Simulation summary

With r2SCAN ΔSCF on r2SCAN+rVV10 geometries, we obtain for a surface Hf atom (bonded to 6 O, and to F of the adsorbate; 1.9 Å below the adsorbate-free surface's top heavy atom; one of 2 alike) beside reacted NF3 (split into FNO (with O from the slab, with no bond to the surface) and 2 × F (on Hf)) on (1̄11)-oriented monoclinic HfO₂ with a hydroxylated surface holding 2.3 terminal OH, 2.3 bridged OH and 2.3 H₂O per square nanometre (surface coverage 0.76 nm⁻²) (remark: its lab check passed, but had no case like this; its calibration, in a metal, may not carry over; other products may be lower; less sure for a transition metal in a compound) a core-level Hf 4f7/2 binding energy (from the vacuum level of the adsorbate-free surface, calibrated to one measured line) of 20.99 eV.